Calculated properties

uncovered RuAl(110) substrate, recoil ejection of Al from the surface, kick along the outward normal to the Al atom, which has 6 Al-Ru and 4 Al-Al bonds to the surface and lies 0.01 Å below the highest atom, 1.00 nm² cell at 0 K by r²SCAN → mean length of its Al-Ru bonds to the surface (before the kick) 2.58 Å, mean length of its Al-Al bonds to the surface (before the kick) 2.98 Å, net Bader charge of the kicked aluminum atom prior to recoil 1.64 e, avg. Bader charge (bonded Al neighbors, pre-kick) 1.85 e, avg. Bader charge (bonded Ru neighbors, pre-kick) -1.82 e